Compound  Space group  Case  Theory  Remark  Overall ΔE per removed atom [eV]
Cl-terminated m-HfO$_2$(-111) (9.2 Cl nm⁻²)  -  reaction Hf* + 4 Cl* + CO(g) → Hf vacancy + HfCl4(CO)(g) at a top Hf atom (originally bonded to 4 O and 3 Cl), surface area of 1.31 nm² per cell  ωB97M-V//r2SCAN+rVV10  not checked against measurements; includes the strain of a crowded layer; may include a rearrangement of the surface  1.53
crystalline ZrF$_4$  C2/c  etch reaction ZrF4(s) + 3 iPrOH(g) → ZrF(OiPr)3(g) + 3 HF(g)  HSE06-D3(BJ)//r2SCAN+rVV10  only r2SCAN+rVV10 has a lab check's verdict  3.35
bulk NiCl2  R-3m  etch reaction NiCl2(s) + CH3COOH(g) → NiCl(CH3COO)(g) + HCl(g)  HSE06-D3(BJ)//r2SCAN+rVV10  only r2SCAN+rVV10 has a lab check's verdict  2.73
α-AlF$_3$(01-12) at its fivefold-coordinated site  -  reaction Al* + 3 F* + 2 CH4(g) → Al vacancy + AlF(CH3)2(g) + 2 HF(g) at a top Al atom (originally bonded to 5 F), surface area of 1.92 nm² per cell  RPBE//r2SCAN+rVV10  r2SCAN+rVV10 missed its lab check on which materials etch  6.78
bulk ZnF2  P42/mnm  etch reaction ZnF2(s) + 2 HBr(g) → ZnBr2(g) + 2 HF(g)  ωB97M-V//r2SCAN+rVV10  only r2SCAN+rVV10 has a lab check's verdict  1.02
fluorinated bixbyite In2O3(111), with 3.4 F per nm²  -  reaction In* + 3 F* + 2 CO(g) → In vacancy + InF3(CO)2(g) at a top In atom (originally bonded to 3 O and 3 F), 1.78 nm² cell  r2SCAN+rVV10  not checked against measurements  5.63
LaF$_3$(0001) slab  -  reaction La* + 3 F* + 3 Sn(acac)2(g) → La vacancy + La(acac)3(g) + 3 SnF(acac)(g) at a top La atom (originally bonded to 9 F), surface area of 1.33 nm² per cell  rev-vdW-DF2//r2SCAN+rVV10  r2SCAN+rVV10 missed its lab check on which materials etch  4.09
adatom on Co(0001)  -  reaction Co* + 3 CO(g) → Co(CO)3(g) at the added Co atom (originally bonded to 3 Co), surface area of 1.31 nm² per cell  RPBE//r2SCAN+rVV10  not checked against measurements  -1.58
clean Cr$_2$O$_3$(01-12)  -  reaction Cr* + 3 Hacac(g) → Cr vacancy holding 3 H + Cr(acac)3(g) at a top Cr atom (originally bonded to 5 O), surface area of 1.32 nm² per cell  HSE06-D3(BJ)//r2SCAN+rVV10  r2SCAN+rVV10 missed its lab check on which materials etch  -2.01
crystalline MgCl$_2$  R-3m  etch reaction MgCl2(s) + CH3CN(g) → MgCl2(CH3CN)(g)  RPBE//r2SCAN+rVV10  only r2SCAN+rVV10 has a lab check's verdict  0.65
(0001) surface of fluorinated α-Al$_2$O$_3$, 15.3 F atoms/nm²  -  reaction Al* + 3 F* + 3 C2H6(g) → Al vacancy + Al(C2H5)3(g) + 3 HF(g) at a top Al atom (originally bonded to 3 O and 3 F), surface area of 1.37 nm² per cell  r2SCAN+rVV10  this method missed its lab check on which materials etch  11.12
MgF$_2$(110) slab  -  reaction Mg* + 2 F* + Si(CH3)3(OCH3)(g) → Mg vacancy + MgF(OCH3)(g) + SiF(CH3)3(g) at a top Mg atom (originally bonded to 5 F), surface area of 1.58 nm² per cell  RPBE//r2SCAN+rVV10  r2SCAN+rVV10 missed its lab check on which materials etch  4.46
YF$_3$(010) slab  -  reaction Y* + 3 F* + 2 HCl(g) → Y vacancy + YFCl2(g) + 2 HF(g) at a top Y atom (originally bonded to 8 F), surface area of 1.66 nm² per cell  r2SCAN+rVV10  this method missed its lab check on which materials etch  6.61
surface-fluorinated β-Ga$_2$O$_3$(010), 11.6 F nm⁻²  -  reaction Ga* + 3 F* + 2 NMe3(g) → Ga vacancy + GaF3(NMe3)2(g) at a top Ga atom (originally bonded to 3 F and 2 O), surface area of 1.37 nm² per cell  RPBE//r2SCAN+rVV10  not checked against measurements; the surface is metastable, as it has a lower form  0.44
AlOF in the amorphous phase  -  reaction Al* + 3 F* + SiCl4(g) → Al vacancy + AlF2Cl(g) + SiFCl3(g) at a top Al atom (originally bonded to 4 F and 2 O), rebuilt surface, 1.39 nm² simulation cell  HSE06-D3(BJ)//r2SCAN+rVV10  r2SCAN+rVV10 missed its lab check on which materials etch; one site of one small amorphous model  5.00
δ-ZnCl2(100)  -  reaction Zn* + 2 Cl* + 2 CH4(g) → Zn vacancy + Zn(CH3)2(g) + 2 HCl(g) at a top Zn atom (originally bonded to 4 Cl), 1.82 nm² cell  r2SCAN+rVV10  this method missed its lab check on which materials etch  5.70
clean MgO(100)  -  reaction Mg* + 2 HCl(g) + 2 PMe3(g) → Mg vacancy holding 2 H + MgCl2(PMe3)2(g) at a top Mg atom (originally bonded to 5 O), surface area of 1.41 nm² per cell  rev-vdW-DF2//r2SCAN+rVV10  not checked against measurements  -0.89
SrF$_2$(111) slab  -  reaction Sr* + 2 F* + CH4(g) → Sr vacancy + SrF(CH3)(g) + HF(g) at a top Sr atom (originally bonded to 7 F), surface area of 1.29 nm² per cell  r2SCAN+rVV10  this method missed its lab check on which materials etch  9.60
SnF$_4$(001) slab  -  reaction Sn* + 4 F* + 2 Sn(acac)2(g) → Sn vacancy + SnF2(acac)2(g) + 2 SnF(acac)(g) at a top Sn atom (originally bonded to 6 F), surface area of 1.65 nm² per cell  ωB97M-V//r2SCAN+rVV10  r2SCAN+rVV10 missed its lab check on which materials etch  2.93
bulk CdF2  Fm-3m  etch reaction CdF2(s) + CH4(g) → CdF(CH3)(g) + HF(g)  HSE06-D3(BJ)//r2SCAN+rVV10  only r2SCAN+rVV10 has a lab check's verdict  3.30
HfF$_4$ in the amorphous phase  -  reaction Hf* + 4 F* + 4 SiBr4(g) → Hf vacancy + HfBr4(g) + 4 SiFBr3(g) at a top Hf atom (originally bonded to 6 F), surface area of 1.39 nm² per cell  RPBE//r2SCAN+rVV10  r2SCAN+rVV10 missed its lab check on which materials etch; one site of one small amorphous model  -0.18
5-fold site on the GaF$_3$(01-12) surface  -  reaction Ga* + 3 F* + 2 HCl(g) → Ga vacancy + GaFCl2(g) + 2 HF(g) at a top Ga atom (originally bonded to 5 F), surface area of 2.01 nm² per cell  RPBE//r2SCAN+rVV10  r2SCAN+rVV10 missed its lab check on which materials etch  1.53
CuCl(110) slab  -  reaction Cu* + Cl* + NH3(g) → Cu vacancy + Cu(NH2)(g) + HCl(g) at a top Cu atom (originally bonded to 3 Cl), surface area of 1.60 nm² per cell  ωB97M-V//r2SCAN+rVV10  r2SCAN+rVV10 missed its lab check on which materials etch; the whole slab distorted, so it may not be the real surface  4.58
5-fold site on the ScF$_3$(100) surface  -  reaction Sc* + 3 F* + 3 SiCl4(g) → Sc vacancy + ScCl3(g) + 3 SiFCl3(g) at a top Sc atom (originally bonded to 5 F), surface area of 1.62 nm² per cell  r2SCAN+rVV10  this method missed its lab check on which materials etch; the vacancy's form may be peculiar to r2SCAN+rVV10  4.18
surface-fluorinated wurtzite ZnO(10-10), θ(F) = 11.9 nm⁻²  -  reaction Zn* + 2 F* + CH3SH(g) → Zn vacancy + ZnF(SCH3)(g) + HF(g) at a top Zn atom (originally bonded to 4 F and 1 O), surface area of 1.34 nm² per cell  r2SCAN+rVV10  this method missed its lab check on which materials etch; the surface is metastable, as it has a lower form  2.48
InF$_3$(01-12) slab  -  reaction In* + 3 F* + 2 Hhfac(g) → In vacancy + InF(hfac)2(g) + 2 HF(g) at a top In atom (originally bonded to 6 F), surface area of 1.17 nm² per cell  ωB97M-V//r2SCAN+rVV10  r2SCAN+rVV10 missed its lab check on which materials etch  3.52
crystalline LiF  Fm-3m  etch reaction LiF(s) + H(Me2amd)(g) → Li(Me2amd)(g) + HF(g) (Me2amd = N,N'-dimethylacetamidinate)  r2SCAN+rVV10  -  3.44
adatom on Ir(111)  -  reaction Ir* + 2 HCl(g) + CO(g) → IrCl2(CO)(g) + H2(g) at the added Ir atom (originally bonded to 3 Ir), surface area of 1.59 nm² per cell  RPBE//r2SCAN+rVV10  not checked against measurements; its electronic state is in doubt  -1.01
fluorinated anatase TiO2(101), with 10.3 F per nm²  -  reaction Ti* + 4 F* + HCl(g) → Ti vacancy + TiF3Cl(g) + HF(g) at a top Ti atom (originally bonded to 4 O and 2 F), 1.16 nm² cell  ωB97M-V//r2SCAN+rVV10  r2SCAN+rVV10 missed its lab check on which materials etch  3.83
CoCl$_2$(10-14) slab  -  reaction Co* + 2 Cl* + 2 HCOOH(g) → Co vacancy + Co(HCOO)2(g) + 2 HCl(g) at a top Co atom (originally bonded to 5 Cl), surface area of 1.49 nm² per cell  rev-vdW-DF2//r2SCAN+rVV10  r2SCAN+rVV10 missed its lab check on which materials etch  2.67
HfF4(100) with one added HfF4 unit  -  reaction Hf* + 4 F* + 2 Hhfac(g) → HfF2(hfac)2(g) + 2 HF(g) at the added Hf atom (originally bonded to 6 F), 1.52 nm² cell  r2SCAN+rVV10  this method missed its lab check on which materials etch  1.59
bare Cu2O(111)  -  reaction Cu* + Htfac(g) → Cu vacancy holding 1 H + Cu(tfac)(g) (tfac = trifluoroacetylacetonate) at a top Cu atom (originally bonded to 1 O), 1.24 nm² cell  HSE06-D3(BJ)//r2SCAN+rVV10  r2SCAN+rVV10 missed its lab check on which materials etch; its electronic state is in doubt  2.52